DFT results

- NbMoAl6 (space group P4/mmm), tin substitutional on aluminum (next to 8 Al and 4 Mo), 1 in 24: GGA-PBE substitutional energy 1.54 eV
- InTaS2Se2 (space group Pm), two-dimensional crystal, 2 layers: r²SCAN (remark: doubtful) E_vac − E_CBM 5.62 eV
- NbSn2S3Se3 (space group P3m1): PBE+D3(BJ) unit-cell edge length a 3.623 Å, c-axis length 17.64 Å, crystal density 5.494 g/cm³, average nearest-neighbor distance 2.602 Å, mean nearest-neighbour (NN) distance of niobium for a coordination number of 6 2.629 Å
- (10-10) wurtzite boron nitride surface, 19.9 Å film: GGA-PBEsol IP 6.44 eV
- (100) ordered Sn0.5Ge0.5O2 surface (space group I-4m2), 5.8 Å film: AM05 IP 6.13 eV
- (10-10) wurtzite mercury sulfide surface, 14.4 Å film: r²SCAN+D4 E_vac − E_CBM 5.20 eV
- (11-20) PbSnSSe surface (space group R3m), 4.3 Å film: GGA-PBE E_vac − E_CBM 3.32 eV
- ScAgSn (space group P-62m), Pb substituting for Ag, 11.1% Pb: r²SCAN+SOC average DOS within approximately ±0.4 eV of the Fermi level 0.416 states/eV per atom
- Ga3AsP2 (space group Cmc21): GGA-PBEsol calculated E_gap 0.99 eV
- (010) tantalum pentoxide surface (space group Pmmn), 6.5 Å film: GGA-PBEsol E_vac − E_CBM 3.78 eV; vs lab value: Ta2O5 (phase not stated): electron affinity = 3.3 eV
- Al5P2As3 (space group R3m), Pb substituting for Al (site 2 of 5), 1 in 20: AM05 (remark: doubtful: the moment doesn't fit the electron count, so bands are partly filled on this k-mesh) total magnetization of the cell 0.535 μ_B, largest local spin magnetic moment μ_spin 0.075 μ_B
- (11-20) ordered Cd0.5Zn0.5Te surface (space group R3m), 4.5 Å film: PW91 E_vac − E_CBM 3.22 eV